Calculated properties

Crystal, Method, Remark, Result
Sb(0001) [R-3m] deposited on GeTe(11-20) [R3m], r2SCAN+rVV10, this method failed a lab check: work of separation, work of separation 0.34 J/m²
MgAg(110) [Pm-3m] deposited on CdTe(110) [F-43m], r2SCAN+rVV10, this method failed a lab check: work of separation, work of separation 0.96 J/m²
Ti2Pd on InP(001), DFT-r2SCAN, -, interface energy -0.54 J/m²
LaMg(111) [Pm-3m] deposited on ZnSnF6(01-12) [R-3], r2SCAN+rVV10, this method failed a lab check: work of separation, work of separation 3.44 J/m²
Bi2In4S9(100) [P21/m] deposited on NaCl(100) [Fm-3m], r2SCAN+rVV10, -, work of separation 0.18 J/m²; shortest distance across 2.91 Å; interface dipole 0.62 eV
AlGaN2(000-1) contacted by PdZn, DFT-r2SCAN, -, interface energy 1.91 J/m²
AlGaSb (87.5% Al)/InAs heterojunction grown on GaSb(110), HSE06 with spin–orbit coupling, -, electron barrier from the first layer into the second -1.407 eV; hole barrier from the first layer into the second 0.284 eV; theoretical first layer's gap 1.376 eV; theoretical second layer's gap 0.253 eV
Zr(10-10) [P63/mmc] deposited on GeAsSe(001) [Pnna], r2SCAN+rVV10, -, shortest distance across 2.61 Å; interface dipole -0.97 eV
ZnSe(100) [F-43m]/MgIn2S4(100) [Fd-3m] heterojunction, r2SCAN+rVV10 with HSE06 band edges, -, valence offset (film less substrate) 0.73 eV; conduction offset (film less substrate) 0.35 eV
YCu2 on AlN(000-1), r2SCAN with HSE06 band edges, this method failed its lab check, electron barrier 2.38 eV; hole barrier 3.23 eV
crystalline Mo3ScN4–amorphous Al2O3 interface, DFT-r2SCAN, a learned potential made the glass; this method failed its lab check, effective work function 3.521 eV
TaN(100) [Fm-3m]/Cu2CdSiTe4(001) [I-42m], r2SCAN+rVV10 with HSE06 band edges, this method failed a lab check: a barrier's change between two metals on one substrate, electron barrier 0.13 eV; hole barrier 1.01 eV
GaN(0001) contacted by YH2, r2SCAN with HSE06 band edges, this method failed its lab check, electron barrier 0.40 eV; hole barrier 2.75 eV
Si(111) contacted by Ti3Ir, DFT-r2SCAN, -, interface energy -0.11 J/m²
BaTiO3(100) [P4mm] deposited on CaZn2P2(10-11) [P-3m1], r2SCAN+rVV10, -, shortest distance across 2.16 Å
CoAl(110) [Pm-3m] deposited on PdCoO2(01-12) [R-3m], r2SCAN+rVV10, -, work of separation 2.86 J/m²; shortest distance across 1.92 Å; contact potential -0.07 eV